Formula	System	Functional	Remark	Shift of the centroid of the O K-edge absorption (relative to the same atom without the defect, mean over the 4 sites where it's bonded to 2 In) [eV]	Shift of the centroid of the O K-edge absorption (relative to the same atom without the defect, mean over the 7 sites where it's bonded to 2 In and 1 Ga) [eV]	Shift of the centroid of the O K-edge absorption (relative to the same atom without the defect, mean over the 9 sites where it's bonded to 1 In and 1 Ga) [eV]
InGaZnO4 (amorphous)	hydroxyl's O at interstitial H (charge +1)	LAK with a full core hole on r²SCAN geometries	such values missed their lab check; a learned potential made the glass; some sites aren't minima in HSE06; some sites include a lasting rearrangement of the glass	0.96	0.96	1.02